Calculations on the (10-10) surface of Rb2NaRhCl6 (P-3m1) (18.0 Å film) with HSE06 hybrid DFT yield a calculated E_g of 3.62 eV.

Calculations on a neutral Se vacancy (site 4 of 5) in NbW3S3Se5 (Pm) (24-atom cell) with rev-vdW-DF2 (remark: doubtful: the average over energy may be far from the value at the Fermi level itself, and can even change the other way) yield a N(E) within ~0.4 eV of E_F of 0.204 states/eV per atom.

Calculations on zirconium indium carbide (Zr6InC) (R-3) with r2SCAN meta-GGA yield a length of lattice vector a of 8.642 Å and a unit-cell parameter c of 7.815 Å.

With PET-OMAD-S (machine-learned potential), we obtain for scandium titanium niobium carbide (ScTi2NbC4) (Imma) a compression modulus of 234 GPa.

With HSE06 hybrid DFT, we obtain for a (110) slab of intermetallic La2ScAg (P4mm) (15.1 Å film) a calculated E_g of 0.00 eV.

With optPBE-vdW, we obtain for Pb substituting for In (site 4 of 8) in In4TeSe2S (Pm) (1 in 16) (remark: doubtful: the moment doesn't fit the electron count, so bands are partly filled on this k-mesh) a cell spin magnetic moment of 0.592 Bohr magnetons and a largest local spin magnetic moment μ_spin of 0.084 Bohr magnetons.

Calculations on titanite-type CaGe2O5 (C2/c) with DD-RSH-CAM yield a calculated largest gap near E_F of 6.503 eV and a calculated electronic gap between occupied and empty levels of 6.503 eV.

With HSE06 hybrid DFT, we obtain for a Lu atom occupying a Sr lattice site in scheelite SrWO4 (I4_1/a) (25% Lu) a calculated largest gap near E_F of 3.917 eV, a calculated electronic gap between occupied and empty levels of 1.123 eV and a cell spin magnetic moment of 1 Bohr magnetons.

With HSE06 hybrid DFT, we obtain for a Bi atom occupying a Te lattice site (next to 4 Pb and 2 Sn) in Pb3SnSe2Te2 (P1) (1 in 8) (remark: doubtful: it includes the strain energy of another functional's geometry) an energy of substitution of 1.59 eV.

Calculations on a (001) slab of intermetallic Ta3WRu2 (Imma) (6.7 Å film) with DFT (PBEsol) yield a N(E) within ~0.2 eV of E_F of 0.994 states/eV per atom.

With DFT (PBEsol), we obtain for Ta2NbVO10 (P-4m2) (remark: doubtful) an effective mass of electrons of 0.64 m0.

Calculations on a (100) slab of Ag3AsS4 (I-42m) (8.4 Å film) with HSE06 hybrid DFT yield an average nearest-neighbor distance of 2.278 Å, a height difference between the highest and lowest nuclei in the film of 8.637 Å and a shortest interatomic distance of 2.141 Å.